HSE12s gives Sr3VSi2O8 (space group P-3m1) a calculated widest band gap in the vicinity of the Fermi level of 3.896 eV, a calculated energy gap between occupied and unoccupied states of 3.896 eV and a maximum local spin moment of 2.415 Bohr magnetons. OFR2 predicts that InBi3SSeTe4 (space group Cm) (remark: doubtful) has a mh* (harmonic average over directions) of 0.309 m₀.